Computed values

r2SCAN predicts that PbGe₃Te₄ (Cm) (remark: doubtful: it includes the strain energy of another functional's geometry) has an E_f of -0.1 eV atom⁻¹.

rSCAN predicts that Ag2PbSnS5 (P3m1) (remark: doubtful: it includes the strain energy of another functional's geometry) has an E_f of -0.2 eV atom⁻¹.